## association complex formed by TaF5 and SiCl(CH3)3 in the gas phase before they exchange ligands to yield TaClF4 and SiF(CH3)3, singlet
ωB97X-D3(BJ) results
Ta-F internuclear distance for the bond broken in going from reactants to products: 1.90 Å
Ta-F MBO (bond broken on reaction): 0.95
Si-Cl internuclear distance for the bond broken in going from reactants to products: 2.15 Å
Si-Cl MBO (bond broken on reaction): 0.83
tantalum–chlorine distance for the bond that the reaction forms: 2.68 Å
MBO of the Ta–Cl bond that forms in the reaction: 0.37